Calculated properties

amorphous SiO2 with 4.1 OH per nm², reaction O-H* + RuCp2 → O-Ru(C5H5)* + CpH (RuCp2 = bis(cyclopentadienyl)ruthenium), 1.45 nm² cell, gas at 10 Pa / transition-state theory on optB88-vdW//r²SCAN+rVV10 (remark: r2SCAN+rVV10 missed its lab check on sticking probabilities; includes a surface proton's move; one patch of a glass that a learned potential made; the adsorbed and transition states count from slightly different forms of the surface; the reference surface relaxed to a lower form; the slab has a lower form) / log10(r_net / s⁻¹) per site at 150 °C, competing reactions neglected: -10.5 / log10(r_net / s⁻¹) per site at 250 °C, competing reactions neglected: -7.4 / log10(r_net / s⁻¹) per site at 350 °C, competing reactions neglected: -5.5 / log10(r_net / s⁻¹) per site at 450 °C, competing reactions neglected: -4.2
gas-phase dissociative electron attachment e⁻ + Ti(NCO)(OMe)3 → Ti(OMe)3 + NCO⁻ / r²SCAN-D4//ωB97X-D3(BJ) (remark: not checked against measurements) / thermodynamic energy threshold E_thr at 0 K: 1.17 eV
single Ti adatom on monolayer MoS2 / r²SCAN+rVV10 (remark: functionals disagree on its spin) / nearest-neighbour distance to S at the saddle point for the most facile hop: 2.33 Å / height h at the TS of the most favorable hop, above the top atom of the clean surface: 1.59 Å / Bader charge at the saddle point of the lowest-barrier hop: 1.03 e / adatom spin moment magnitude (Hirshfeld) at the lowest-barrier hopping saddle point: 2.38 μB
gas-phase dissociation GeMe2I⁺ → GeMe2⁺ + I / ωB97M-V//ωB97X-D3(BJ) (remark: not checked against measurements) / dissociation energy (T = 0 K): 2.86 eV